DFT results

- CaAgBi in Pnma: a learned potential, quasi-harmonic to first order, on a structure that the potential relaxed and DFT didn't α_L (directional avg., 300 K, ML potential) 19.6 ×10⁻⁶ K⁻¹, average Grüneisen parameter at room temperature from a machine-learning potential 1.91, thermal pressure coefficient at room temperature from a machine-learning potential 2.97 MPa/K, linear thermal expansion coefficient along the a axis at room temperature from a machine-learning potential 19.6 ×10⁻⁶ K⁻¹, linear thermal expansion coefficient along the b axis at room temperature from a machine-learned potential 34.3 ×10⁻⁶ K⁻¹, α_c (300 K, MLIP) 4.8 ×10⁻⁶ K⁻¹
- Mg₃Rh₅Si₂ in P4/mbm: a learned potential, quasi-harmonic to first order, on a structure that the potential relaxed and DFT didn't α_L (directional avg., 300 K, ML potential) 10.7 ×10⁻⁶ K⁻¹, MLIP-predicted mean CLTE, 300 K to 1000 K 11.4 ×10⁻⁶ K⁻¹, average Grüneisen parameter at room temperature from a machine-learning potential 1.81, thermal pressure coefficient at room temperature from a machine-learning potential 4.58 MPa/K, linear thermal expansion coefficient along the a axis at room temperature from a machine-learning potential 9.2 ×10⁻⁶ K⁻¹, linear thermal expansion coefficient along the b axis at room temperature from a machine-learned potential 9.2 ×10⁻⁶ K⁻¹
- Lu₃MnPd₈Sn₄ in Pm3̄m: a learned potential, quasi-harmonic to first order, on a structure that the potential relaxed and DFT didn't α_L (directional avg., 300 K, ML potential) 16.2 ×10⁻⁶ K⁻¹, MLIP-predicted mean CLTE, 300 K to 1000 K 16.4 ×10⁻⁶ K⁻¹, average Grüneisen parameter at room temperature from a machine-learning potential 2.83, thermal pressure coefficient at room temperature from a machine-learning potential 6.46 MPa/K, linear thermal expansion coefficient along the a axis at room temperature from a machine-learning potential 16.2 ×10⁻⁶ K⁻¹, linear thermal expansion coefficient along the b axis at room temperature from a machine-learned potential 16.2 ×10⁻⁶ K⁻¹
- LaBeC₅ in Amm2: a learned potential, quasi-harmonic to first order, on a structure that the potential relaxed and DFT didn't α_L (directional avg., 300 K, ML potential) 4.9 ×10⁻⁶ K⁻¹, MLIP-predicted mean CLTE, 300 K to 1000 K 6.1 ×10⁻⁶ K⁻¹, average Grüneisen parameter at room temperature from a machine-learning potential 0.92, thermal pressure coefficient at room temperature from a machine-learning potential 1.72 MPa/K, linear thermal expansion coefficient along the a axis at room temperature from a machine-learning potential 13.5 ×10⁻⁶ K⁻¹, linear thermal expansion coefficient along the b axis at room temperature from a machine-learned potential 1.6 ×10⁻⁶ K⁻¹
- La₄Pb₃ in I4̄3d: a learned potential, quasi-harmonic to first order, on a structure that the potential relaxed and DFT didn't α_L (directional avg., 300 K, ML potential) 11.0 ×10⁻⁶ K⁻¹, MLIP-predicted mean CLTE, 300 K to 1000 K 11.2 ×10⁻⁶ K⁻¹, average Grüneisen parameter at room temperature from a machine-learning potential 1.43, thermal pressure coefficient at room temperature from a machine-learning potential 1.73 MPa/K, linear thermal expansion coefficient along the a axis at room temperature from a machine-learning potential 11.0 ×10⁻⁶ K⁻¹, linear thermal expansion coefficient along the b axis at room temperature from a machine-learned potential 11.0 ×10⁻⁶ K⁻¹
- Dy₃Hg₂TlSn₂ in Cmcm: a learned potential, quasi-harmonic to first order, on a structure that the potential relaxed and DFT didn't α_L (directional avg., 300 K, ML potential) 15.6 ×10⁻⁶ K⁻¹, MLIP-predicted mean CLTE, 300 K to 1000 K 15.7 ×10⁻⁶ K⁻¹, average Grüneisen parameter at room temperature from a machine-learning potential 1.90, thermal pressure coefficient at room temperature from a machine-learning potential 3.13 MPa/K, linear thermal expansion coefficient along the a axis at room temperature from a machine-learning potential 17.3 ×10⁻⁶ K⁻¹, linear thermal expansion coefficient along the b axis at room temperature from a machine-learned potential 17.4 ×10⁻⁶ K⁻¹
- Zr₃Nb₂Ga₃B in P6₃/mcm: a learned potential, quasi-harmonic to first order, on a structure that the potential relaxed and DFT didn't α_L (directional avg., 300 K, ML potential) 7.2 ×10⁻⁶ K⁻¹, MLIP-predicted mean CLTE, 300 K to 1000 K 7.6 ×10⁻⁶ K⁻¹, average Grüneisen parameter at room temperature from a machine-learning potential 1.40, thermal pressure coefficient at room temperature from a machine-learning potential 3.10 MPa/K, linear thermal expansion coefficient along the a axis at room temperature from a machine-learning potential 8.3 ×10⁻⁶ K⁻¹, linear thermal expansion coefficient along the b axis at room temperature from a machine-learned potential 8.3 ×10⁻⁶ K⁻¹
- AcB2C2 in P4/mbm: PET-OMat, quasi-harmonic to first order (on a structure that the potential relaxed and DFT didn't) α_L (directional avg., 300 K, ML potential) 5.1 ×10⁻⁶ K⁻¹, MLIP-predicted mean CLTE, 300 K to 1000 K 6.6 ×10⁻⁶ K⁻¹, average Grüneisen parameter at room temperature from a machine-learning potential 1.11, linear thermal expansion coefficient along the a axis at room temperature from a machine-learning potential 1.6 ×10⁻⁶ K⁻¹, linear thermal expansion coefficient along the b axis at room temperature from a machine-learned potential 1.6 ×10⁻⁶ K⁻¹, α_c (300 K, MLIP) 12.3 ×10⁻⁶ K⁻¹